formula & space group & case & measured & theory & remark & result \\
\hline
ordered Zn$_{0.5}$Hg$_{0.5}$Se$_{0.5}$Te$_{0.5}$ & R3m & neutral antisite Te on the Se sublattice ($\mathrm{Te_{Se}}$), 28-atom cell, from the pure elements & - & revPBE+D3(BJ) & doubtful: it includes the strain energy of another functional's geometry & defect formation energy 0.17 eV \\
C$_{3}$Hf$_{4}$N$_{3}$Nb$_{2}$ & Pm & neutral N vacancy defect ($\mathrm{Vac_{N}}$) (site 1 of 3), 24-atom cell, from the pure elements & - & SevenNet-l3i5 (machine-learned potential) & - & defect formation energy 2.95 eV \\
rock-salt sodium hydride (110) & - & 6.8 Å film & - & DFT (PBE) & - & ionization potential 4.25 eV \\
Y2BiSb3O8Br2 & I4mm & - & - & r2SCAN meta-GGA & - & volume per atom 16.6 Å^3/atom \\
ordered InP$_{0.5}$As$_{0.5}$ & P3m1 & Ge on the In site ($\mathrm{Ge_{In}}$) (next to 3 As and 1 P), 1 in 18 & - & DFT (PBE) & - & cell length a 4.280 Å; lattice constant c 6.981 Å; mean dopant-site bond length (CN = 4) 2.513 Å; change in average atomic volume -0.656 % \\
HfPtS4 & P2/m & sheet, 1 layer & - & r2SCAN+rVV10 & doubtful: the cell's symmetry or starting geometry may have kept it from a lower structure & ionization potential 6.38 eV \\
In3GaSe3S & P3m1 & under -1.5% of biaxial strain in the (0001) plane (on the ordered crystal's own axes) & - & HSEsol & - & theoretical maximum bandgap in the neighbourhood of the Fermi energy 1.465 eV; theoretical gap between the highest occupied and lowest unoccupied levels 1.465 eV \\
high-temperature clinoenstatite (magnesium metasilicate) & - & (001) facet, 9.8 Å film & - & DFT (PBEsol) & - & electron affinity (EA) 3.18 eV \\
ZrSi2-type hafnium disilicide & - & - & - & DFT (PBEsol) & - & mean density of states in a window of roughly ±0.4 eV centred on E$_{F}$ 0.249 states/eV per atom \\
Hf$_{2}$O$_{8}$TiV & P1 & neutral Hf vacancy defect ($\mathrm{Va_{Hf}}$) (site 1 of 2), 36-atom cell & - & DFT (PBEsol) & doubtful: it relaxed to a cell whose proportions differ from the given one's by over 8% & theoretical maximum bandgap in the neighbourhood of the Fermi energy 1.468 eV; theoretical gap between the highest occupied and lowest unoccupied levels 0.848 eV \\
Ga3Al3As2PSb3 & P31m & (10-10) surface, 12.5 Å film & - & PET-OMat-S (machine-learned potential) & - & E$_{surf}$ 0.43 J/m² \\
Ag$_{5}$Mg$_{2}$ & C2/m & - & - & MACE-MPA-0 (machine-learned potential) & without LO-TO splitting & maximum zone-center phonon frequency (no LO-TO splitting) 220 cm⁻¹ \\
B$_{2}$CoV & I$\bar{4}$m2 & - & - & PET-OMat-S (machine-learned potential) & - & volume per atom 8.5 Å^3/atom \\
ordered Mg$_{0.2}$Zn$_{0.8}$S$_{0.8}$Se$_{0.2}$ & R3m & - & - & PET-MAD-S 1.6 (machine-learned potential) & - & volume per atom 20.8 Å^3/atom \\
AgCuHgI$_{4}$ & P222 & Ga on the Hg site ($\mathrm{Ga_{Hg}}$), 1 in 4 & - & DFT (PBEsol) & doubtful & M$_{tot}$ per cell 0.499 Bohr magnetons; largest atomic spin magnetic moment 0.118 Bohr magnetons \\
ordered Ge$_{1.5}$Si$_{1.5}$N$_{4}$ & Pm & C on the N site ($\mathrm{C_{N}}$) (site 1 of 8), 1 in 16 & - & PBE0@PBE & - & theoretical gap between the highest occupied and lowest unoccupied levels 2.561 eV; M$_{tot}$ per cell 1 Bohr magnetons; largest atomic spin magnetic moment 0.234 Bohr magnetons \\
cubic perovskite caesium cadmium bromide & Pm$\bar{3}$m & - & - & DFT-LDA & - & conduction-band effective mass 0.13 m₀ \\
As$_{4}$FeNi (11$\bar{2}$0) & R$\bar{3}$m & 8.2 Å film & - & DFT (PBEsol) & doubtful & E$_{surf}$ 0.78 J/m² \\
chalcostibite CuSbS2 & Pnma & - & band gap = 1.5 eV & PW91 & - & theoretical bandgap energy 0.73 eV \\
CGe$_{4}$Si$_{3}$ (11$\bar{2}$0) & R3m & 5.6 Å film & - & DFT-LDA & doubtful & mean density of states in a window of roughly ±0.2 eV centred on E$_{F}$ 0.301 states/eV per atom \\
ordered Cd$_{0.5}$Zn$_{0.5}$Te & P3m1 & - & - & Stillinger-Weber (force field) & - & volume per atom 31.0 Å^3/atom \\
AlInMgS$_{4}$ & Imma & - & - & PET-OMAD-S (machine-learned potential) & - & volume per atom 20.4 Å^3/atom \\
PtS$_{4}$Sn & C2/m & isolated sheet, 3 layers & - & rev-vdW-DF2 & - & electron affinity (EA) 5.31 eV \\
HfTiTa2O8 & I4/mmm & - & - & DFT-LDA & - & net magnetic moment μ 0.15 μB/atom \\
CaGa$_{4}$O$_{7}$ & C2/c & neutral O vacancy defect ($\mathrm{Vac_{O}}$) (site 1 of 4), 24-atom cell, from the pure elements & - & MACE-MPA-0 (machine-learned potential) & - & defect formation energy 4.17 eV \\
ordered Sb$_{2}$S$_{0.5}$SeTe$_{1.5}$ & Cm & - & - & PET-OMat-S+D3(BJ) (machine-learned potential) & - & E$_{form}$ -0.20 eV per atom \\
β-gallium(III) oxide & C2/m & F on the O site ($\mathrm{F_{O}}$) (site 3 of 3), 1 in 18 & - & r2SCAN+D3(BJ) & - & ΔE$_{sub}$ 1.21 eV \\
AlInN$_{6}$Sc$_{3}$Y & Pmm2 & - & - & DFT (PBEsol) & - & volume per atom 11.6 Å^3/atom \\
NiW (110) & P4/mmm & 11.2 Å film & - & DFT (PBEsol) & doubtful & mean density of states in a window of roughly ±0.2 eV centred on E$_{F}$ 0.915 states/eV per atom \\
indium monosulfide & C2/m & isolated sheet, 1 layer & - & PBE+D3(BJ) & - & ionization potential 5.78 eV \\
BiSSbTe$_{2}$ & R3m & - & - & PET-OMAD-S+D3(BJ) (machine-learned potential) & - & volume per atom 27.9 Å^3/atom \\
AgAs$_{2}$PtSr$_{2}$ (11$\bar{2}$0) & P$\bar{6}$m2 & 8.7 Å film & - & DFT (PBEsol) & - & avg. NN distance r$_{NN}$ 2.655 Å; film thickness t from the outermost nuclear positions 6.746 Å; shortest interatomic distance d$_{min}$ 2.401 Å \\